With PBEsol, we obtain for Cu2FeMo (Pmmm, No. 47) a magnetic moment per atom of 0.00 μB/atom.